Calculated properties

[PBE0-D3(BJ)] gas-phase reaction WOCl4 + H2O → WOCl3(OH) + HCl: modulus of the imaginary harmonic frequency of the transition structure = 686 cm^-1, r‡(O···H), breaking = 1.293 Å, r‡(W···Cl), breaking = 2.844 Å, r‡(Cl···H), forming = 1.486 Å, r‡(W···O), forming = 2.039 Å
[r2SCAN meta-GGA] carbon in Fd-3m, ordered alloy formed by replacing 1 out of every 16 C atoms with Sn, neutral C15Sn supercell, space group F-43m, uniaxial tension along [111], all other stress components relaxed: dilatation at 6.2% applied strain in tension = 3.0 %, dilatation at 7.5% applied strain in tension = 3.4 %
[ωB97M-V//PBE0-D3(BJ)] gas-phase reaction In(hfac)3 + H2O → In(OH)(hfac)2 + Hhfac, hfac: hexafluoroacetylacetonato (remark: not checked against measurements): reaction enthalpy change, ΔH_rxn (298 K) = 101.1 kJ mol⁻¹, reaction Gibbs energy, ΔrG, at T = 298 K and p = 1 bar = 82 kJ mol⁻¹, reaction Gibbs energy, ΔrG, at T = 500 K and p = 1 bar = 68 kJ mol⁻¹, reaction Gibbs energy, ΔrG, at T = 700 K and p = 1 bar = 53 kJ mol⁻¹
[ωB97M(2)//PBE0-D3(BJ)] the gas-phase reaction B(nPr)Cl2 → BHCl2 + propene (remark: the same calculation in ωB97M-V missed its lab check): one-step activation enthalpy at 298 K = 160.8 kJ mol⁻¹
[LC-ωPBE-D3(BJ)/SMD//B3LYP-D4] H3PO4-promoted hydrolytic cleavage of the Si–N bond of Si(OSiH3)3-NHSiH3 (a cluster representing silicon oxynitride) in water, associative attack at 1 molar etchant, with 3 more water molecules included explicitly (remark: this method missed its lab check; the change with temperature is unreliable; ωB97M-V's Si-N barriers are far below those from measured etch rates): log₁₀(k_TST/s⁻¹) per bond (80 °C, [etchant] = 1 M) = 2.4, log₁₀(k_TST/s⁻¹) per bond (160 °C, [etchant] = 1 M) = 2.4
[RPBE//r2SCAN+rVV10] bare monoclinic HfO2(-111), reaction Hf(tfac)2* + Htfac(g) → Hf(tfac)3* + H* (on O) (tfac = trifluoroacetylacetonate) at a top Hf atom (originally bonded to 6 O), 1.31 nm² cell (remark: not checked against measurements; a state may be metastable; crowded by its periodic images; the last uptake includes an O atom's return to its site): ΔE_rxn for the ligand-uptake step = 1.15 eV
[ωB97M-V//ωB97X-D3(BJ)] dissociative electron attachment to gas-phase ZrH3(SH) forming SH⁻ and ZrH3 (remark: not checked against measurements): thermodynamic threshold (T = 0 K) = 1.73 eV
[rev-vdW-DF2] SiF/Rh(211), cell cross-section 1.07 nm^2: E_f/adsorbate (mean) at 0.9 per nm², gas references HF, SiH4 and H2 = -3.89 eV, E_f/adsorbate (mean) at 3.7 per nm², gas references HF, SiH4 and H2 = -3.75 eV, E_f/adsorbate (mean) at 5.6 per nm², gas references HF, SiH4 and H2 = -3.50 eV, E_f/adsorbate (mean) at 7.5 per nm², gas references HF, SiH4 and H2 = -3.38 eV, E_f/adsorbate (mean) at 9.4 per nm², gas references HF, SiH4 and H2 = -3.25 eV, E_f/adsorbate (mean) at 11.2 per nm², gas references HF, SiH4 and H2 = -3.07 eV
[r2SCAN+SOC] LiPt7 in Fm-3m (remark: not checked against measurements): Drude plasma frequency squared, (ħω_p,D)² = 35.8 eV²
[r2SCAN meta-GGA] InGaZnO4 in a low-density amorphous state at 5.24 g/cm³, O atom (bonded to 2 In and 1 Ga; 3.57 Å from the defect) at interstitial H (charge +1; as a hydroxyl; nearest metals In at 2.6 Å, In at 2.7 Å, Ga at 3.0 Å, Ga at 3.1 Å and Zn at 3.1 Å) (remark: not checked against measurements; a learned potential made the glass; without the cell's charged background, about 0.2 eV higher per unit of positive charge; with the core hole its sign may differ): initial-state ΔBE(O 1s) vs. the O mean in the defect-free film = 0.47 eV, O 1s BE shift (initial state only, same atom, defective minus pristine) = 0.13 eV
[HSE06//r2SCAN+rVV10] initially bare InP(110), after adsorbing 12.2 F per nm², removal of one surface atom as InF3(g), 1.47 nm² cell (remark: not checked against measurements; a rebuilt layer, which a real surface needn't reach; an upper bound): ΔE_rem (minimum over sites found, any ligands supplied by the surface) = 4.69 eV
[unimolecular rate theory on ωB97M-V//PBE0-D3(BJ)] gaseous SiCl3OC(CH3)(CHC(CH3)(O)), 10 Pa in N2 diluent (100 Pa) (remark: this method missed its lab check on main-group rates; faster routes may be missing): lg(k/s⁻¹) at 100 °C, total for one-step unimolecular decomposition = -28.4, lg(k/s⁻¹) at 200 °C, total for one-step unimolecular decomposition = -19.1, lg(k/s⁻¹) at 300 °C, total for one-step unimolecular decomposition = -13.1, lg(k/s⁻¹) at 400 °C, total for one-step unimolecular decomposition = -8.7, decomposition temperature at a total one-step unimolecular rate of 0.01 s⁻¹ = 620 °C